compound & symmetry & case & functional & remark & result & experimental value \\
\hline
BiSbTe3 & - & neutral Bi vacancy in a sheet, 20-atom cell & PBEsol & doubtful: the moment doesn't fit the electron count, so bands are partly filled on this k-mesh & total spin moment per cell 0.677 μB; maximum atom-resolved spin moment 0.042 μB & - \\
ordered Mg$_{0.25}$Cd$_{0.25}$Zn$_{0.5}$O & Amm2, no. 38 & (010) surface, 11.8 Å thick & vdW-DF-cx & doubtful: it includes the strain energy of another functional's geometry & surface energy 2.6 J/m^2 & - \\
fluorite-type PtGa2 & Fm-3m & - & r²SCAN+rVV10 & doubtful & D(E) averaged from about 0.4 eV below to about 0.4 eV above E$_F$ 0.416 states/eV per atom & - \\
AlIn3N4 & P-43m & - & GFN1-xTB (tight binding) & - & arithmetic mean of the Voigt and Reuss shear moduli 34.03 GPa; modulus of elasticity (Hill average) 89.45 GPa; c$_{11}$ 113.1 GPa; c$_{12}$ 63.88 GPa; c$_{44}$ 42.30 GPa; VRH Poisson's ratio 0.314 & - \\
δ′-Ti2N & I41/amd & P substituting for N, 1 in 10 & PBEsol & doubtful: it includes the strain energy of another functional's geometry & energy of substitution 4.3 eV & - \\
K$_2$PdO$_2$ & Immm, no. 71 & (010) surface, 7.9 Å thick & PBEsol & - & work function φ 2.3 eV & - \\
GeCrTe3 & R-3 & sheet, 2 layers & LDA+U & - & E$_{vac}$ − E$_{VBM}$ 5.1 eV & - \\
Zn$_2$Al$_3$ & Immm, no. 71 & (010) surface, 7.1 Å thick & PBEsol & - & work function φ 4.1 eV & - \\
IrIn$_2$ & Fddd, no. 70 & (010) surface, 7.5 Å thick & PBE & - & surface energy 0.9 J/m^2 & - \\
Ir$_2$PtNiSi$_4$ & Pm, no. 6 & substitutional gold impurity at the iridium site (next to 2 Ir, 2 Ni and 6 Si), on 1 of 8 sublattice sites & LDA & doubtful: it includes the strain energy of another functional's geometry & energy of substitution 1.8 eV & - \\
YSc$_2$InAlN$_5$ & Imm2, no. 44 & (010) surface, 6.9 Å thick & PBEsol & - & E$_{vac}$ − E$_{CBM}$ 3.0 eV & - \\
YScAlN3 & P1 & Ti substituting for Sc (site 2 of 2), 1 in 4 & LDA & doubtful: it includes the strain energy of another functional's geometry & energy of substitution 0.5 eV & - \\
rutile VO$_2$ & P4$_2$/mnm, no. 136 & (001) surface, 6.8 Å thick & revPBE & - & D(E) averaged from about 0.2 eV below to about 0.2 eV above E$_F$ 0.678 states/eV per atom & - \\
ordered Ti$_{0.5}$Zr$_{0.5}$N & R$\bar{3}$m, no. 166 & substitutional phosphorus impurity at the nitrogen site, on 1 of 14 sublattice sites & PBE & - & D(E) averaged from about 0.4 eV below to about 0.4 eV above E$_F$ 0.426 states/eV per atom & - \\
NbMoS2Se2 & P-6m2 & V substituting for Mo, 1 in 4 & MACE-MPA-0 (machine-learned potential) & doubtful: it includes the strain energy of another functional's geometry & energy of substitution 0.1 eV & - \\
CaF2-type NiSi$_2$ & - & substitutional bismuth impurity at the silicon site, x_Bi = 25% & LDA & - & length of lattice vector a 5.735 Å; mean dopant-site bond length (CN = 4) 2.633 Å; atomic volume change ΔΩ/Ω$_0$ 22.40 % & - \\
gamma-TiCu & P4/nmm & (110) surface, 6.6 Å film & PBE & - & nearest-neighbor distance averaged over all atoms 2.559 Å; film thickness (nucleus to nucleus) 4.377 Å; shortest interatomic distance d$_{min}$ 2.539 Å & - \\
Ti$_4$CN$_3$ & Pmmm, no. 47 & neutral nitrogen-on-carbon antisite, 32-atom supercell, elemental reference states & LDA & - & E$_f$ -2.4 eV & - \\
PdCu$_3$As$_2$ & P$\bar{4}$m2, no. 115 & (001) surface, 17.7 Å thick & PW91 & doubtful: it includes the strain energy of another functional's geometry & surface energy 0.6 J/m^2 & - \\
ordered Ta$_{0.5}$Nb$_{0.5}$C & P4/mmm, no. 123 & (110) surface, 4.4 Å thick & PET-MAD-S 1.6 (machine-learned potential) & - & surface energy 1.8 J/m^2 & - \\
NbAs2 & C2/m & (100) surface, 4.1 Å film & PBEsol & - & surface energy 1.3 J/m^2 & - \\
Mg2ZnO3 & P-6m2 & Cu substituting for Mg (site 2 of 3), 8.33% Cu & PBE & - & total spin moment per cell 1.001 μB; maximum atom-resolved spin moment 0.589 μB & - \\
CdAsSe3 & R-3 & - & r²SCAN+D3(BJ) & - & m$_e$* 0.20 mₑ & - \\
ordered NbMo$_{0.5}$W$_{0.5}$Se$_4$ & - & free-standing 2D crystal & r2SCAN & - & nearest-neighbor distance averaged over all atoms 2.550 Å; out-of-plane distance between the outermost atoms 3.464 Å; length of lattice vector a 6.803 Å; cell length b 11.79 Å; W–neighbour distance averaged over the 6 closest atoms 2.546 Å; Mo–neighbour distance averaged over the 6 closest atoms 2.558 Å & - \\
In2NP & R3m & (11-20) surface, 7.6 Å film & PBEsol & - & nearest-neighbor distance averaged over all atoms 2.217 Å; film thickness (nucleus to nucleus) 6.881 Å; shortest interatomic distance d$_{min}$ 2.084 Å & - \\
InGaAl2O6 & R3 & neutral Ga vacancy, 40-atom cell, from the pure elements & MACE-MPA-0 (machine-learned potential) & - & E$_f$ 7.7 eV & - \\
vacancy-ordered double perovskite Cs$_2$PbCl$_6$ & Fm$\bar{3}$m, no. 225 & (110) surface, 7.7 Å thick & PBEsol & - & calculated direct band gap 1.619 eV & - \\
rocksalt TlBr & - & (001) surface, 6.8 Å thick & r²SCAN+SOC & - & E$_{vac}$ − E$_{VBM}$ 5.8 eV & - \\
TaReSi$_4$ & C2/m, no. 12 & - & PBEsol & - & D(E) averaged from about 0.2 eV below to about 0.2 eV above E$_F$ 0.201 states/eV per atom & - \\
rocksalt LiCl & Fm$\bar{3}$m, no. 225 & - & PBEsol & - & static dielectric constant ε$_0$ 12 & static permittivity 11.95 \\
Ga$_3$P$_2$As & P3m1, no. 156 & (11$\bar{2}$0) surface, 5.9 Å thick & HSE06@PBE & - & E$_{vac}$ − E$_{CBM}$ 4.6 eV & - \\
ordered Ba$_{0.5}$Sr$_{0.5}$ZrO$_3$ & P4/mmm, no. 123 & - & SevenNet-0+D3(BJ) (machine-learned potential) & - & excess enthalpy over a mechanical mixture of Pm$\bar{3}$m BaZrO$_3$ and Pm$\bar{3}$m SrZrO$_3$ 0.263 meV/atom & - \\